Simulation summary

When a surface Hf atom (bonded to 4 F and 4 O; 2.2 Å below the adsorbate-free surface's top heavy atom) beside intact adsorbed ClF3 on HfO₂(-111) (monoclinic, fluorinated, F coverage 18.3 nm⁻²) (coverage 0.76 per nm²) is calculated with r2SCAN+rVV10 (remark: the surface is metastable, as it has a lower form; partly dissociated, with a bond stretched by over 18%; a bond of the surface opens), the shortest bond length Hf-F is 1.88 Å, the longest bond length Hf-F is 2.23 Å, the shortest bond length Hf-O is 2.09 Å and the longest bond length Hf-O is 2.45 Å.
We ran r2SCAN+rVV10 on the band of the bend of OH bonded to Si (mixed with the Si-O stretch of OH bonded to Si; motion of the slab's own bonds; one mode per cell) at the reacting site before the step O-H* + RuCp2 → O-Ru(C5H5)* + CpH on α-cristobalite SiO2(101) with 4.9 single silanols per nm² (1.6 nm² cell) (remark: such values missed their lab check in r2SCAN+rVV10) and found that its harmonic wavenumber is 983 cm-1.